Q: What does r2SCAN meta-GGA give for an ordered alloy with tungsten at a site fraction x = 1/16 on the ruthenium sublattice of Ru (P63/mmc) (neutral Ru15W cell of symmetry P-6m2, in tension along [0001], other stresses relaxed)?
A: The volume change (at 1% tensile strain) is 0.5 %, the volume change (at 2.5% tensile strain) is 1.4 %, the volume change (at 5% tensile strain) is 2.9 %, the volume change (at 7.5% tensile strain) is 4.6 %, the volume change (at 10% tensile strain) is 6.3 % and the volume change (at 11.2% tensile strain) is 7.1 %.

Q: What does DD-r2SCAN give for substitutional Co on the In site (CoIn) in cubic In2O3 (on the In site with 6 O neighbours at a mean 2.18 Å, net spin 3 μB at charge +1 and 4 μB at charge 0, in a metastable form at charge +1) (remark: such values missed their lab check)?
A: The vertical emission energy if radiative (electron capture at charge +1) is 1.73 eV and the vertical photoionization energy (electron release from charge 0) is 3.43 eV.

Q: What does LC-ωPBE-D3(BJ)/SMD//B3LYP-D4 give for the aqueous reaction between the F⁻ anion and SiF3-CH2CH2SiH3 (a cluster analogue of SiC or SiCO) that breaks the Si–C linkage (3 further explicit waters, etchant at 1 mol/L, associative path) (remark: this method missed its lab check)?
A: The Gibbs energy barrier at 25 °C (largest rise from the reactants or any minimum reached first, even off the path) is 126.9 kJ/mol and the log10 of the Eyring rate per bond in s⁻¹ (25 °C, 1 mol/L of etchant) is -9.4.

Q: What does r2SCAN meta-GGA give for vacancy-mediated migration of Y in TaB2 (P6/mmm) (on Ta's site, paired with a vacancy of Ta) (remark: not checked against measurements; the ideal crystal is unstable in this method; activation energies built on it missed their lab check)?
A: The migration barrier (within the (001) plane) is 6.23 eV, the upper bound on the migration barrier (in all three dimensions) is 10.26 eV and the top of the highest hop in which the guest moves (above the lowest guest-vacancy pair) is 5.68 eV.

Task: estimate the r2SCAN with half a core hole result for an O atom (neighbours Ga at 1.88 Å (which has 5 O), Zn at 2.07 Å (5 O), In at 2.08 Å (5 O), Zn at 2.27 Å (5 O); 3.16 Å from the defect) at an O vacancy (charge +2; the missing O was bonded to 3 In; nearest metals In at 2.5 Å, In at 2.6 Å, In at 3.0 Å, Zn at 3.2 Å and Zn at 3.4 Å) in amorphous InGaZnO_x (In/Ga/Zn molar ratio 3/1/2) (1 eV broadening, energy scale calibrated to ZnO's measured peak) (remark: such values missed their lab check; a learned potential made the glass).
Answer: onset of the O K-edge absorption (where the cross-section reaches 0.25 Mb) 531.44 eV, centroid of the O K-edge absorption (over 528 to 548 eV) 538.99 eV, peak energy of the O K-edge absorption (1st of 3 peaks) 534.8 eV, peak energy of the O K-edge absorption (2nd of 3 peaks) 540.6 eV and peak energy of the O K-edge absorption (3rd of 3 peaks) 545.6 eV

Task: estimate the LAK with a full core hole on r2SCAN geometries result for an O atom (neighbours In at 2.13 Å (which has 6 O), In at 2.16 Å (6 O), In at 2.28 Å (6 O), In at 2.30 Å (6 O)) in amorphous InGaZnO_x (In/Ga/Zn molar ratio 10/1/1) (defect-free, quenched sample 6, 1 eV broadening, energy scale calibrated to ZnO's measured peak) (remark: not checked against measurements; a learned potential made the glass).
Answer: peak cross-section of the O K-edge absorption (1st of 3 peaks) 1.00 Mb, peak cross-section of the O K-edge absorption (2nd of 3 peaks) 0.69 Mb and peak cross-section of the O K-edge absorption (3rd of 3 peaks) 0.72 Mb

Task: estimate the r2SCAN meta-GGA result for Ge migration by the vacancy mechanism in IrO2 (P42/mnm) (on Ir's site, paired with a vacancy of Ir, rich limits set by the pure elements or spontaneous vacancies, ignoring other compounds) (remark: this method missed its lab check; diffusion in real samples may be far faster).
Answer: activation energy of diffusion with equilibrium vacancies (Ir-rich) 8.77 eV and activation energy of diffusion with equilibrium vacancies (O-rich) 5.91 eV

Q: What does HSE06 hybrid DFT give for substitutional Ti on the Hf site paired with substitutional La on the Hf site (TiHf–LaHf) in zircon-type HfSiO4 (in its lowest form at each charge) (remark: the supercell may bias an open shell's anisotropy; not checked against measurements)?
A: The lowest principal value of the elastic dipole (positive if it expands the crystal) (charge 0) is 13.0 eV, the middle principal value of the elastic dipole (positive if it expands the crystal) (charge 0) is 18.0 eV and the highest principal value of the elastic dipole (positive if it expands the crystal) (charge 0) is 21.0 eV.

Task: estimate the GGA-PBEsol result for the band of the bend of NH bonded to Ru and Si (mixed with the bend of CH bonded to two C and Ru; the higher in wavenumber of 2 such; one mode per cell) at the reacting site after the step N-H* + RuCp2 → N-Ru(C5H5)* + CpH on (0001) face of beta-Si3N4 carrying 6.0 NH2 sites and 6.0 NH sites per nm² (1.5 nm² cell) (remark: not checked against measurements; the product may have lower forms).
Answer: infrared intensity (per cell, field normal to the surface) 34 km/mol

Q: What does rev-vdW-DF2 give for solid Zr2(C6H15NSi)2(NMe2)4 (C6H15NSi has SMILES CC[Si]([N-2])(CC)CC) (molecular crystal, space group P21/c, 2 formula units per primitive cell, hypothetical packing copied from the Ti analogue)?
A: The mean Zr-N bond length is 2.070 Å, the mean bridged Zr-Zr distance is 3.089 Å, the shortest intermolecular C-H contact is 2.68 Å, the shortest intermolecular H-H contact is 2.15 Å and the shortest intermolecular C-C contact is 3.64 Å.

Q: What does r2SCAN ΔSCF on r2SCAN+rVV10 geometries give for a Cl atom (in ClMoO2; bonded to Mo) of the adsorbed product of the step MoO2Cl2 → MoO2Cl* + Cl* on bare Ni(111) (coverage 1.20 per nm²) (remark: not checked against measurements; the product may have lower forms)?
A: The core-level Cl 2p3/2 binding-energy shift (relative to Cl bonded to Mo in gaseous MoO2Cl2, after adding the adsorbate-free surface's work function) is -3.14 eV, the initial-state part of the Cl 2p3/2 shift (relative to Cl bonded to Mo in gaseous MoO2Cl2, after adding the adsorbate-free surface's work function) is -0.80 eV and the final-state (screening) part of the Cl 2p3/2 shift (relative to Cl bonded to Mo in gaseous MoO2Cl2, after adding the adsorbate-free surface's work function) is -2.34 eV.

Q: What does ωB97X-D3(BJ) give for the reactant complex of the gas-phase ligand exchange Rh(CH2CHCH2)(CO)2 + In(CH3)3 → Rh(CH3)(CO)2 + In(CH2CHCH2)(CH3)2 (singlet)?
A: The entropy at 298 K and 1 bar relative to the separated reactants is -193.1 J/(mol K), the Rh-In distance (additional bond between the two reactants) is 2.84 Å, the Rh-In Mayer bond order (additional bond between the two reactants) is 0.12 and the total Hirshfeld charge on the first reactant's atoms is 0.26 e.

Q: What does HSE06 (partly with r2SCAN force constants) + T-matrix and Boltzmann transport give for substitutional Ti on the Al site (TiAl) in w-AlN (charge -1, 2 unpaired electrons, no free-carrier scattering, 1e20 defects/cm³, averaged over directions) (remark: the same calculation in r2SCAN missed its lab check on dopants that give free carriers; the defect's scattering is probably a little low; leaves out scattering by the defect's spin or reorientation)?
A: The lattice thermal conductivity at 300 K (with only the defect's force-constant change) is 180 W/(m K).

Task: estimate the DD-r2SCAN result for Os on Al's site in alpha-Al2O3 (R-3c) (in its lowest form at each charge) (remark: the supercell may bias an open shell's anisotropy; not checked against measurements).
Answer: lowest principal value of the elastic dipole (positive if it expands the crystal) (charge 0) 12.7 eV, middle principal value of the elastic dipole (positive if it expands the crystal) (charge 0) 13.5 eV and highest principal value of the elastic dipole (positive if it expands the crystal) (charge 0) 13.5 eV

Task: estimate the r2SCAN on r2SCAN+rVV10 geometries result for one Kr atom in amorphous phase of HfAl2O5 (at one cell's bottleneck, in a ring of 4 Al, 2 Hf and 6 O atoms, centred 1.54 Å from the nearest atom of the undisturbed glass, closest contact Kr to O 2.54 Å) (remark: not checked against measurements; a learned potential made the glass; bonds of the glass change; a lower path may be missing).
Answer: barrier to permeation (highest point of the easiest path through the glass, relative to the free gas) 6.10 eV and barrier to diffusion (highest point of the easiest path through the glass, relative to the lowest site) 4.25 eV

Q: What does HSE06 hybrid DFT give for vanadium (V, which isn't a vacancy) on As's site in alpha-As2Te3 (C2/m) (on the 4i site with 6 Te neighbours at a mean 2.87 Å) (remark: this method missed its lab check)?
A: The highest stable charge is 0.00 e and the lowest stable charge is -1 e.